Simulation summary

D022 TaAl3, -3.6% biaxial strain in the (110) plane
functional: GGA-PBE
electronic density of states near the Fermi level (within about 0.2 eV): 0.140 states/eV per atom
free-carrier plasma energy averaged over all directions: 1.805 eV
⟨ρλ⟩ (orientational average): 55.42 10⁻¹⁶ Ω m²
elastic strain energy: 47.29 meV atom⁻¹
avg. in-plane stress (+ = tension): -14.11 GPa